BaLaNiAsO6 in Cm was studied in PBEsol, where its largest spin moment on one atom equals 1.526 μB. Ti7In4 in R-3m ([0001] axis strained uniaxially by +0.5%) was studied in BEEF-vdW (remark: doubtful), where its largest spin moment on one atom equals 0.572 μB. Within r2SCAN, C16H24Br4CuN2 in C2 is found to have a largest spin moment on one atom of 0.494 μB. TiV2MoO6 in R3 was studied in PBEsol, where its largest spin moment on one atom equals 1.504 μB. Within LDA, CsRbCdNiF6 in F-43m (collinear AFM, moments changing sign from one (001) plane to the next) is found to have a largest spin moment on one atom of 1.633 μB. Within HSE06, Sr2HfNiO6 in P4/mmm ((110)-plane biaxial strain: -2.25%, cell clamped out of plane) is found to have a largest spin moment on one atom of 0.889 μB. Within HSE06, alpha-Sr2VO4 in I4/mmm (-1.5% (001) biaxial strain) is found to have a largest spin moment on one atom of 1.034 μB. 1T-Gd2CCl2 in P-3m1 was studied in HISS, where its largest spin moment on one atom equals 7.010 μB. Within MS1, SrFeBi2O6 in R3 (under uniaxial strain of +3% in the [0001] direction, other dimensions fixed) is found to have a largest spin moment on one atom of 4.050 μB. Within r²SCAN+rVV10, V2MoSe6 in P-6m2 (+1% uniaxial strain along [11-20]) is found to have a largest spin moment on one atom of 1.131 μB, an energy relative to the unstrained cell of 0.864 meV/atom and a uniaxial stress, positive in tension of 1.329 GPa. Cr3GaTiSe8 in R3m (↑↑↓ spin order) was studied in M06-SX, where its largest spin moment on one atom equals 3.210 μB. Within r²SCANh, Zr2TiVS8 in P-3m1 (at 1 gigapascals) is found to have a largest spin moment on one atom of 1.286 μB. Within HSE06, La2FeO4 in Fmmm is found to have a largest spin moment on one atom of 3.596 μB. Within HSE06, TiMn2S6 in C2/m is found to have a largest spin moment on one atom of 3.326 μB. Within TASK, MgMnBr6 in P312 is found to have a largest spin moment on one atom of 3.531 μB. Within revTPSS, MnPbTeO6 in P312 (remark: not the ground state) is found to have a largest spin moment on one atom of 2.728 μB.